Simulation summary

Within PBEsol on HSE06 geometries, a complex of zinc on the aluminum site and carbon on the oxygen site in sapphire (aluminium oxide) (q = 0, S = 1/2, approximately C1 symmetry) (remark: this charge is never the stable one) is found to have a N↑ − N↓ summed over all Al atoms of 0.07 electrons, a N↑ − N↓ summed over all C atoms of 0.63 electrons, a N↑ − N↓ summed over all O atoms of 0.25 electrons and a N↑ − N↓ summed over all Zn atoms of 0.04 electrons.

Within HSE06, a complex of zirconium on the aluminum site and hafnium on the aluminum site in aluminium nitride (AlN) (q = 0, S = 1, approx. Cs point group) (remark: the ground state is unsure) is found to have a N↑ − N↓ summed over all Al atoms of 0.28 electrons, a N↑ − N↓ summed over all Hf atoms of 0.48 electrons, a N↑ − N↓ summed over all N atoms of 0.49 electrons and a N↑ − N↓ summed over all Zr atoms of 0.76 electrons.